Computed values

According to r²SCAN+U, BiFe10O16 (C2/m, No. 12) has a maximum atomic magnetic moment μ_max of 3.96 μ_B, a saturation magnetization of 1.07 T and an energy of the lowest non-ferromagnetic order relative to the ferromagnetic state of -123 meV per magnetic atom.

According to r2SCAN, Mn2IrPt (Cmmm, No. 65) has a maximum atomic magnetic moment μ_max of 3.80 μ_B, a saturation magnetization of 0.00 T, a magnitude of the spin polarisation P at the Fermi energy of 0.00 % and an energy of the lowest non-ferromagnetic order relative to the ferromagnetic state of -136 meV per magnetic atom.

According to r²SCAN+U+rVV10, MoF3 (R-3c, No. 167) has a maximum atomic magnetic moment μ_max of 1.74 μ_B, a saturation magnetization of 0.00 T and an energy of the lowest non-ferromagnetic order relative to the ferromagnetic state of -7 meV per magnetic atom. When it is measured, the ordered moment is 3 μB (distorted ReO3 type, for Mo).

According to HSE06, LaCuO3 (R-3c) has a maximum atomic magnetic moment μ_max of 0.99 μ_B and a saturation magnetization of 0.00 T.

According to r2SCAN, VWSi2 (P2/m, No. 10) (remark: the magnetic order is undecided) has a maximum atomic magnetic moment μ_max of 1.27 μ_B, a saturation magnetization of 0.00 T, a magnitude of the spin polarisation P at the Fermi energy of 0.00 % and an energy of the lowest non-ferromagnetic order relative to the ferromagnetic state of -2 meV per magnetic atom.

According to HSE06+D3, MnWO4(SeO3) (P-3, No. 147) (remark: the magnetic order is undecided) has a maximum atomic magnetic moment μ_max of 2.69 μ_B, a saturation magnetization of 0.27 T and an energy of the lowest non-ferromagnetic order relative to the ferromagnetic state of 0.0 meV per magnetic atom.

At the r²SCAN+rVV10 level, PtTi2Te4 (P3) (remark: the magnetic order is undecided) shows a maximum atomic magnetic moment μ_max of 0.06 μ_B, a saturation magnetization of 0.00 T, a magnitude of the spin polarisation P at the Fermi energy of 8 % and an energy of the lowest non-ferromagnetic order relative to the ferromagnetic state of 0.2 meV per magnetic atom.

At the r²SCAN+rVV10 level, Ti2SeS2 (I4/mmm) shows a maximum atomic magnetic moment μ_max of 0.56 μ_B, a saturation magnetization of 0.00 T, a magnitude of the spin polarisation P at the Fermi energy of 0.00 % and an energy of the lowest non-ferromagnetic order relative to the ferromagnetic state of -23 meV per magnetic atom.

At the r2SCAN level, NaSrRuTcO6 (R3, No. 146) shows a maximum atomic magnetic moment μ_max of 1.26 μ_B, a saturation magnetization of 0.00 T and an energy of the lowest non-ferromagnetic order relative to the ferromagnetic state of -210 meV per magnetic atom.

According to r2SCAN, BaY2MnHPO2F2 (R3m, No. 160) has a maximum atomic magnetic moment μ_max of 3.25 μ_B, a saturation magnetization of 0.00 T and an energy of the lowest non-ferromagnetic order relative to the ferromagnetic state of -249 meV per magnetic atom.

According to r²SCAN+rVV10, Cu4(SO4)Se (P-1, No. 2) has a maximum atomic magnetic moment μ_max of 0.71 μ_B, a saturation magnetization of 0.01 T, a magnitude of the spin polarisation P at the Fermi energy of 20 % and an energy of the lowest non-ferromagnetic order relative to the ferromagnetic state of -9 meV per magnetic atom.

At the r2SCAN level, Mn2PtAl (Cmcm, No. 63) shows a maximum atomic magnetic moment μ_max of 3.72 μ_B, a saturation magnetization of 0.00 T, a magnitude of the spin polarisation P at the Fermi energy of 0.00 % and an energy of the lowest non-ferromagnetic order relative to the ferromagnetic state of -106 meV per magnetic atom.

According to r2SCAN, Mg3RuO5 (Imma, No. 74) has a maximum atomic magnetic moment μ_max of 1.16 μ_B and a saturation magnetization of 0.00 T.

According to r²SCAN+U, CuScO3 (R3c, No. 161) has a maximum atomic magnetic moment μ_max of 0.89 μ_B, a saturation magnetization of 0.00 T and an energy of the lowest non-ferromagnetic order relative to the ferromagnetic state of -146 meV per magnetic atom.

At the r2SCAN level, Fe2CuGe (P-3m1, No. 164) shows a maximum atomic magnetic moment μ_max of 2.74 μ_B, a saturation magnetization of 1.23 T, a magnitude of the spin polarisation P at the Fermi energy of 0.00 % and an energy of the lowest non-ferromagnetic order relative to the ferromagnetic state of 21 meV per magnetic atom.

According to r2SCAN, Mg2MnWN4 (Pmma, No. 51) has a maximum atomic magnetic moment μ_max of 2.60 μ_B, a saturation magnetization of 0.00 T and an energy of the lowest non-ferromagnetic order relative to the ferromagnetic state of -157 meV per magnetic atom.

According to HSE06, MnOs2O6 (P42/mnm, No. 136) (remark: the magnetic order is undecided) has a maximum atomic magnetic moment μ_max of 3.57 μ_B, a saturation magnetization of 0.06 T and an energy of the lowest non-ferromagnetic order relative to the ferromagnetic state of -59 meV per magnetic atom.

According to r²SCAN+U+rVV10, Fe7Si3O10(OH)8 (P1) (remark: the magnetic order is undecided) has a maximum atomic magnetic moment μ_max of 4.01 μ_B, a saturation magnetization of 0.64 T and an energy of the lowest non-ferromagnetic order relative to the ferromagnetic state of -26 meV per magnetic atom.

At the r2SCAN level, Mn2TlAs2 (I4/mmm) shows a maximum atomic magnetic moment μ_max of 3.80 μ_B, a saturation magnetization of 0.00 T, a magnitude of the spin polarisation P at the Fermi energy of 0.00 % and an energy of the lowest non-ferromagnetic order relative to the ferromagnetic state of -211 meV per magnetic atom.

At the r2SCAN level, Ni9Ge (P4/mmm, No. 123) (remark: the magnetic order is undecided) shows a maximum atomic magnetic moment μ_max of 0.86 μ_B, a saturation magnetization of 0.52 T, a magnitude of the spin polarisation P at the Fermi energy of 72 % and an energy of the lowest non-ferromagnetic order relative to the ferromagnetic state of 0.0 meV per magnetic atom.

According to r²SCAN+U, NiFe2SiO6 (P21/c, No. 14) has a maximum atomic magnetic moment μ_max of 3.91 μ_B, a saturation magnetization of 0.22 T and an energy of the lowest non-ferromagnetic order relative to the ferromagnetic state of -151 meV per magnetic atom.

According to r²SCAN+U, Li2FeF4 (I41/amd, No. 141) (remark: the magnetic order is undecided) has a maximum atomic magnetic moment μ_max of 3.41 μ_B, a saturation magnetization of 0.66 T and an energy of the lowest non-ferromagnetic order relative to the ferromagnetic state of 0.0 meV per magnetic atom.

At the r²SCAN+rVV10 level, NiMnTe3 (R-3m, No. 166) (remark: the magnetic order is undecided) shows a maximum atomic magnetic moment μ_max of 3.79 μ_B, a saturation magnetization of 0.34 T, a magnitude of the spin polarisation P at the Fermi energy of 48 % and an energy of the lowest non-ferromagnetic order relative to the ferromagnetic state of 2 meV per magnetic atom.

At the r²SCAN+U level, FeVF7 (Imma, No. 74) shows a maximum atomic magnetic moment μ_max of 4.09 μ_B, a saturation magnetization of 0.00 T and an energy of the lowest non-ferromagnetic order relative to the ferromagnetic state of -31.4 meV per magnetic atom.

At the r²SCAN+rVV10 level, La2Ni2Se5 (Pnma, No. 62) shows a maximum atomic magnetic moment μ_max of 1.24 μ_B, a saturation magnetization of 0.00 T and a magnitude of the spin polarisation P at the Fermi energy of 0.00 %.

At the r2SCAN level, Ir3WO8 (Immm) (remark: the magnetic order is undecided) shows a maximum atomic magnetic moment μ_max of 0.30 μ_B, a saturation magnetization of 0.11 T, a magnitude of the spin polarisation P at the Fermi energy of 58 % and an energy of the lowest non-ferromagnetic order relative to the ferromagnetic state of 1.1 meV per magnetic atom.

According to r2SCAN, Na4YTi3Se8 (R-3m, No. 166) (remark: the magnetic order is undecided) has a maximum atomic magnetic moment μ_max of 0.88 μ_B, a saturation magnetization of 0.10 T and an energy of the lowest non-ferromagnetic order relative to the ferromagnetic state of 0.0 meV per magnetic atom.

According to r2SCAN, KCu2Cl4F (P-1) has a maximum atomic magnetic moment μ_max of 0.61 μ_B, a saturation magnetization of 0.00 T and an energy of the lowest non-ferromagnetic order relative to the ferromagnetic state of -6 meV per magnetic atom.

At the r2SCAN level, MgWAg2 (Fm-3m, No. 225) shows a maximum atomic magnetic moment μ_max of 1.67 μ_B, a saturation magnetization of 0.00 T, a magnitude of the spin polarisation P at the Fermi energy of 0.00 % and an energy of the lowest non-ferromagnetic order relative to the ferromagnetic state of -22 meV per magnetic atom.

According to r²SCAN+U+rVV10, CoMoF7 (P-1, No. 2) (remark: the magnetic order is undecided) has a maximum atomic magnetic moment μ_max of 2.60 μ_B, a saturation magnetization of 0.00 T and an energy of the lowest non-ferromagnetic order relative to the ferromagnetic state of -12 meV per magnetic atom.

At the r²SCAN+rVV10 level, LaMnSbTe (P4/nmm) shows a maximum atomic magnetic moment μ_max of 4.18 μ_B, a saturation magnetization of 0.00 T, a magnitude of the spin polarisation P at the Fermi energy of 0.00 % and an energy of the lowest non-ferromagnetic order relative to the ferromagnetic state of -145 meV per magnetic atom.

According to r²SCAN+U, Sr8Ti5Re3O24 (Pm-3m, No. 221) (remark: the magnetic order is undecided) has a maximum atomic magnetic moment μ_max of 1.17 μ_B, a saturation magnetization of 0.07 T, a magnitude of the spin polarisation P at the Fermi energy of 21 % and an energy of the lowest non-ferromagnetic order relative to the ferromagnetic state of -127 meV per magnetic atom.